Computed values

Mn6SrO12 [C2/m, no. 12] | r2SCAN+U | mean Bader charge on strontium atoms: 1.72 e | mean Bader charge on manganese atoms: 1.96 e | mean Bader charge on oxygen atoms: -1.12 e
SnGa3Ba2 [Fmmm, no. 69] | r²SCAN | mean Bader charge on barium atoms: 1.25 e | mean Bader charge on gallium atoms: -0.54 e | mean Bader charge on tin atoms: -0.88 e
BaGe2 [P4332] | r²SCAN | mean Bader charge on barium atoms: 1.27 e | mean Bader charge on germanium atoms: -0.63 e
CoLaGe3 [I4mm, no. 107] | r²SCAN | mean Bader charge on lanthanum atoms: 1.51 e | mean Bader charge on cobalt atoms: -0.43 e | mean Bader charge on germanium atoms: -0.36 e
Ba4Mn3ScO12 [R-3m] | r2SCAN+U | mean Bader charge on barium atoms: 1.61 e | mean Bader charge on manganese atoms: 1.96 e | mean Bader charge on scandium atoms: 2.09 e | mean Bader charge on oxygen atoms: -1.20 e
W2Ra4Na2O11 [Amm2, no. 38] | r²SCAN | mean Bader charge on sodium atoms: 0.88 e | mean Bader charge on radium atoms: 1.64 e | mean Bader charge on tungsten atoms: 3.02 e | mean Bader charge on oxygen atoms: -1.30 e
Co2Rh3Ir3 [Immm] | r²SCAN | mean Bader charge on cobalt atoms: 0.42 e | mean Bader charge on rhodium atoms: -0.01 e | mean Bader charge on iridium atoms: -0.27 e
Sr2Ni4GeSb3 [P-4m2] | r²SCAN | mean Bader charge on strontium atoms: 1.38 e | mean Bader charge on nickel atoms: -0.34 e | mean Bader charge on germanium atoms: -0.25 e | mean Bader charge on antimony atoms: -0.38 e
NpLa3Ba2N6 [C2/m, no. 12] | r²SCAN | mean Bader charge on barium atoms: 1.30 e | mean Bader charge on lanthanum atoms: 1.68 e | mean Bader charge on neptunium atoms: 2.22 e | mean Bader charge on nitrogen atoms: -1.65 e
Sc5Sb2Te2 [Cmce] | r²SCAN | mean Bader charge on scandium atoms: 1.40 e | mean Bader charge on antimony atoms: -1.85 e | mean Bader charge on tellurium atoms: -1.64 e
Au2La3Sb3 [P63/mmc, no. 194] | r2SCAN+rVV10 | mean Bader charge on lanthanum atoms: 1.60 e | mean Bader charge on gold atoms: -0.95 e | mean Bader charge on antimony atoms: -0.97 e
Ti2NpBa3O9 [P-3m1, no. 164] | r2SCAN+U | mean Bader charge on barium atoms: 1.58 e | mean Bader charge on neptunium atoms: 2.45 e | mean Bader charge on titanium atoms: 2.37 e | mean Bader charge on oxygen atoms: -1.32 e
AlCrVC [R3m, no. 160] | r²SCAN | mean Bader charge on vanadium atoms: 0.99 e | mean Bader charge on chromium atoms: 0.62 e | mean Bader charge on aluminum atoms: 0.04 e | mean Bader charge on carbon atoms: -1.66 e
InPt5 [C2/m, no. 12] | r²SCAN | mean Bader charge on platinum atoms: -0.23 e | mean Bader charge on indium atoms: 1.14 e
Sn2Hf [Fddd, no. 70] | r²SCAN | mean Bader charge on hafnium atoms: 1.24 e | mean Bader charge on tin atoms: -0.62 e
PuRb3Br6 [P21/c, no. 14] | r2SCAN+U | mean Bader charge on rubidium atoms: 0.86 e | mean Bader charge on plutonium atoms: 1.96 e | mean Bader charge on bromine atoms: -0.76 e
Y2Sc4Au3C3 [C2/c] | r²SCAN | mean Bader charge on yttrium atoms: 1.80 e | mean Bader charge on scandium atoms: 1.66 e | mean Bader charge on gold atoms: -1.19 e | mean Bader charge on carbon atoms: -2.23 e
MnFeRuGe [F-43m] | r²SCAN | mean Bader charge on manganese atoms: 0.64 e | mean Bader charge on iron atoms: 0.11 e | mean Bader charge on ruthenium atoms: -0.72 e | mean Bader charge on germanium atoms: -0.02 e
FeAg2SbO6 [P21/c, no. 14] | r2SCAN+U | mean Bader charge on silver atoms: 0.99 e | mean Bader charge on iron atoms: 1.97 e | mean Bader charge on antimony atoms: 3.03 e | mean Bader charge on oxygen atoms: -1.16 e
Cu6Y2Sr2Ba2O13 [Fmm2, no. 42] | r2SCAN+U | mean Bader charge on barium atoms: 1.55 e | mean Bader charge on strontium atoms: 1.61 e | mean Bader charge on yttrium atoms: 2.24 e | mean Bader charge on copper atoms: 1.02 e | mean Bader charge on oxygen atoms: -1.30 e
UCe2Ba3P6 [C2/m, no. 12] | r2SCAN+rVV10 | mean Bader charge on barium atoms: 1.33 e | mean Bader charge on cerium atoms: 1.73 e | mean Bader charge on uranium atoms: 1.86 e | mean Bader charge on phosphorus atoms: -1.55 e
ScTi3 [Pmmn] | r²SCAN | mean Bader charge on scandium atoms: 1.16 e | mean Bader charge on titanium atoms: -0.39 e
Ca2AcPaSe6 [R3] | r2SCAN+rVV10 | mean Bader charge on calcium atoms: 1.51 e | mean Bader charge on actinium atoms: 2.04 e | mean Bader charge on protactinium atoms: 2.22 e | mean Bader charge on selenium atoms: -1.21 e
AlAuNiZr [P63mc, no. 186] | r²SCAN | mean Bader charge on zirconium atoms: 1.73 e | mean Bader charge on nickel atoms: -1.26 e | mean Bader charge on gold atoms: -2.05 e | mean Bader charge on aluminum atoms: 1.58 e